At the HSE level, C₂₂H₃₄Cu₂I₂O₄S₄ (space group C2/m, monoclinic) shows a calculated minimum vertical gap between the valence and conduction bands of 3.64 eV, a calculated band-gap energy (incl. SOC) of 3.51 eV and a calculated minimum direct band gap with spin-orbit coupling of 3.55 eV.
According to r²SCAN+rVV10, C₅H₅CoN₇O₂ (space group P2₁/c, monoclinic) has a calculated minimum vertical gap between the valence and conduction bands of 1.46 eV.